Task: estimate the DD-r2SCANH with spin-orbit coupling result for orthorhombic Ba$_{3}$O(CO$_{4}$) [Pnma].
Answer: calculated band gap 6.39 eV

Q: What does HSE06 give for monoclinic Sc$_{2}$SeS$_{2}$ [C2/m]?
A: The calculated band gap is 1.42 eV.

Task: estimate the HSE06 result for CsKMg2F6 [P4/mmm].
Answer: calculated band gap 9.30 eV

Task: estimate the HSE06 result for cubic CaRuCdH$_{6}$ [F-43m].
Answer: calculated band gap 4.10 eV

Task: estimate the r²SCAN result for SrZnOS [P63mc].
Answer: calculated band gap 3.13 eV

Task: estimate the PBEsol result for orthorhombic ZrPtAu [Pnma].
Answer: calculated band gap 0.00 eV

Q: What does PBE give for orthorhombic Th$_{2}$ZrNi$_{4}$ [Immm]?
A: The calculated band gap is 0.00 eV.

Task: estimate the HSE06 result for KSO3Cl [P21/m].
Answer: calculated band gap 6.21 eV

Q: What does DD-RSH-CAM with spin-orbit coupling give for orthorhombic potassium tin trichloride [Cmc2$_{1}$]?
A: The calculated band gap is 4.80 eV.

Q: What does r2SCAN+rVV10 give for tetragonal YSnI [P4/nmm]?
A: The calculated band gap is 0.00 eV.

Task: estimate the r²SCAN result for orthorhombic Sc$_{2}$Al$_{6}$H [Imm2].
Answer: calculated band gap 0.00 eV

Q: What does HSE06 give for lutetium orthoaluminate perovskite?
A: The calculated band gap is 7.76 eV.

Task: estimate the GW (G0W0@r2SCAN) result for triclinic Na$_{8}$(O$_{2}$)(PO$_{4}$)$_{2}$ [P-1] (start: r²SCAN).
Answer: calculated band gap 6.65 eV

Task: estimate the r²SCAN result for monoclinic LaTmSiO$_{5}$ [C2/c] (remark: 4f levels left out).
Answer: calculated band gap 5.28 eV

Q: What does HSE06+D3 give for CuAlSe2 [Pmc21]?
A: The calculated band gap is 2.22 eV.
As measured, CuAlSe2 (I-42d) has a band gap of 2.67 eV (direct).

Q: What does PBE give for ScPd [Pm-3m]?
A: The calculated band gap is 0.00 eV.
Measurements on it find a band gap of 0 eV (CsCl type, a metal, no gap).

Task: estimate the r²SCAN result for tetragonal LaPdGeSi$_{2}$ [I4mm].
Answer: calculated band gap 0.00 eV

Task: estimate the r²SCAN result for triclinic NaMgSbO$_{4}$ [P1].
Answer: calculated band gap 3.48 eV

Q: What does r2SCAN+rVV10 give for matlockite-type BaIF [P4/nmm]?
A: The calculated band gap is 4.40 eV.

Task: estimate the HSE06 result for Sr2Pb5O12 [C2/m].
Answer: calculated band gap 2.40 eV

Q: What does r2SCAN+rVV10 give for BeZr6Cl12 [R-3]?
A: The calculated band gap is 1.19 eV.

Task: estimate the r2SCAN+rVV10 result for orthorhombic CsNiRu$_{2}$As$_{3}$ [Immm].
Answer: calculated band gap 0.00 eV

Q: What does HSE06 give for KYZnTe3 [Cmcm]?
A: The calculated band gap is 2.07 eV.

Task: estimate the r2SCAN+rVV10 result for rhombohedral Cs$_{3}$As$_{2}$Cl$_{9}$ [R3m].
Answer: calculated band gap 3.07 eV